When the (11-20) surface of CsCd4As3 in R-3m (9.0 Å film) is calculated with DFT-PBEsol, the surface energy is 0.38 J/m².
When the (100) surface plane of Al3N2P in Imm2 (6.7 Å film) is calculated with DFT-PBE, the surface energy is 1.13 J/m².
When the (001) surface of alpha-cristobalite GeO2 in P41212 (12.6 Å film) is calculated with DFT (r2SCAN), the surface energy is 1.69 J/m².
We ran MACE-MPA-0 (machine-learned potential) on the (11-20) surface plane of AuAlO2 in R-3m (8.7 Å film) and found that its surface energy is 1.12 J/m².
We ran DFT-PBEsol on the (001) surface plane of δ′-Ti2N in I41/amd (6.6 Å film) and found that its surface energy is 2.13 J/m².
When the (010) surface plane of FeNiB2 in Amm2 (4.4 Å film) is calculated with DFT-PBE, the surface energy is 2.93 J/m².
We ran DFT-PBEsol on the (100) surface plane of YSc2InN4 in I4/mmm (7.0 Å film) and found that its surface energy is 1.08 J/m².
We ran PBE+D3 on the (001) surface of pyrite-type SnO2 in Pa-3 (5.1 Å film) and found that its surface energy is 1.57 J/m².
When the (10-10) surface plane of TaN in P-62m (7.5 Å film) is calculated with revPBE (remark: doubtful: it includes the strain energy of another functional's geometry), the surface energy is 2.52 J/m².
When the (100) surface plane of TiMoSi2 in Pmn21 (5.9 Å film) is calculated with DFT-PBEsol, the surface energy is 2.17 J/m².
When the (100) surface plane of BaFe2OS2 in Pmmn (5.8 Å film) is calculated with SevenNet-0 (machine-learned potential), the surface energy is 0.39 J/m².
When the (110) surface plane of rock-salt YBi in Fm-3m (11.0 Å film) is calculated with WC (remark: doubtful: it includes the strain energy of another functional's geometry), the surface energy is 1.06 J/m².
We ran DFT-PBE on the (100) surface plane of tetragonal WSi2 in I4/mmm (8.1 Å film) and found that its surface energy is 2.66 J/m².
When the (010) surface plane of Ti2PtNiSi2 in Pmc21 (14.5 Å film) is calculated with DFT-PBE, the surface energy is 2.40 J/m².
When the (010) surface plane of HfTaSi in Ima2 (12.6 Å film) is calculated with rev-vdW-DF2 (remark: doubtful: it includes the strain energy of another functional's geometry), the surface energy is 3.22 J/m².
We ran DFT-PBEsol on the (111) surface of Ru in Fm-3m (11.0 Å film) (remark: doubtful: it includes the strain energy of another functional's geometry) and found that its surface energy is 2.71 J/m².
When the (001) surface plane of FeSi-type PtGa (7.5 Å film) is calculated with vdW-DF (remark: doubtful: it includes the strain energy of another functional's geometry), the surface energy is 0.86 J/m².
When the (11-20) surface plane of MgAl2N2 in R-3m (9.1 Å film) is calculated with SCAN (remark: doubtful: it includes the strain energy of another functional's geometry), the surface energy is 2.00 J/m².
We ran MACE-MPA-0 (machine-learned potential) on the (001) surface of monoclinic Cr3Se4 in C2/m (17.2 Å film) and found that its surface energy is 0.96 J/m².
When the (001) surface plane of SrZnO2 in Pnma (5.6 Å film) is calculated with rigid-ion Morse (force field), the surface energy is 1.08 J/m².
When the (110) surface plane of CaAl2C2 in P2/m (10.0 Å film) is calculated with PET-MAD-S 1.6 (machine-learned potential), the surface energy is 0.47 J/m².
When the (11-20) surface of Fe2SeTe in P-6m2 (7.8 Å film) is calculated with DFT-PBEsol, the surface energy is 0.79 J/m².
When the (100) surface plane of IrPtSi2 in Pmn21 (5.3 Å film) is calculated with PET-OMat-S (machine-learned potential), the surface energy is 1.77 J/m².
When the (100) surface plane of PbCaH4 in Pmn21 (5.4 Å film) is calculated with DFT (r2SCAN), the surface energy is 0.43 J/m².
We ran SevenNet-l3i5 (machine-learned potential) on the (110) surface of AlSb in F-43m (17.6 Å film) and found that its surface energy is 0.47 J/m².
When the (010) surface plane of PdNiGe2 in Pmc21 (18.0 Å film) is calculated with DFT-PBEsol, the surface energy is 1.69 J/m².
When the (001) surface plane of CaO (19.4 Å film) is calculated with PBEsol+D3(BJ) (remark: doubtful: it includes the strain energy of another functional's geometry), the surface energy is 1.16 J/m². As measured, CaO (Fm-3m) has a mean surface energy of 1.31 J/m² (296 K, total surface energy, heat of solution).
When the (001) surface plane of NaCl-type LuBi (12.4 Å film) is calculated with PET-OMAD-S (machine-learned potential), the surface energy is 0.25 J/m².
We ran EAM (force field) on the (010) surface plane of Ta2W3 in Fmmm (6.8 Å film) and found that its surface energy is 2.30 J/m².
We ran DFT-PBE on the (11-20) surface plane of GaBNSb in P3m1 (3.4 Å film) (remark: doubtful: it includes the strain energy of another functional's geometry) and found that its surface energy is 0.23 J/m².
We ran DFT-PBEsol on the (10-10) surface plane of 2H-ZnS (6.6 Å film) and found that its surface energy is 0.46 J/m².
We ran DFT-PBE on the (0001) surface of Cs in P63/mmc (13.2 Å film) and found that its surface energy is 0.06 J/m².